Computed values

crystal  functional  remark  result
SrSn2As2 (0001)/Cu2WS4 (001)  r²SCAN+rVV10 with HSE06 band edges  this method failed a lab check: a barrier's change between two metals on one substrate  electron barrier 0.25 eV; hole barrier 2.06 eV
Co (0001)/YOF (0001) (rhombohedral oxyfluoride structure) interface  r²SCAN+rVV10 with HSE06 band edges  -  electron barrier 3.08 eV
TiAl3 (112)/trigonal La2O3 (01-11)  r²SCAN+rVV10 with HSE06 band edges  this method failed a lab check: a barrier's change between two metals on one substrate  electron barrier 1.48 eV; hole barrier 3.79 eV
TbHg (100)/AlAs (110)  r²SCAN+rVV10 with HSE06 band edges  this method failed a lab check: a barrier's change between two metals on one substrate; 4f levels left out  electron barrier 0.63 eV; hole barrier 1.35 eV